Simulation summary

AlAsCd₃Ni₃ in Pmm2, No. 25 (external pressure of 5 GPa) was studied in PBE, where its atomic volume equals 15.4 Å^3/atom.
Within GW (G0W0 from PBE), BInN₂ in R3m, No. 160 is found to have a computed direct gap Eg,dir of 1.649 eV.
A 2D form of CdO₄Pb₃ (under an in-plane biaxial strain of +0.8%) was studied in HSE06@PBE, where its electron affinity (EA) equals 2.47 eV.
Within PBE, IrCoAl2 in P4/mmm (+1% uniaxial strain along [110]) is found to have a density of electronic states g(E) within roughly 0.2 eV on either side of the Fermi level of 0.244 states/eV per atom, an avg. Fermi velocity vF of 5.097 10⁵ m/s, an electron spin polarization in an energy window around EF of 31.66 % and a largest on-site spin moment of 0.386 μB.
Pb₃SSe₂ in P3̄m1, No. 164 was studied in PBEsol+SOC, where its density of electronic states g(E) within roughly 0.2 eV on either side of the Fermi level equals 0.369 states/eV per atom.
ordered SnS₀.₄Se₀.₂Te₀.₄ in I4mm, No. 107 (external pressure of 4.5 GPa) was studied in PET-OMat-S (machine-learned potential), where its atomic volume equals 26.7 Å^3/atom.
BiPbSbSi in R3m, No. 160 was studied in LDA, where its atomic volume equals 30.2 Å^3/atom.
Within HSE06@PBE, iodargyrite (AgI) is found to have a computed band gap of 2.45 eV. Experimentally, it has a band gap of 2.8 eV (wurtzite, 300 K).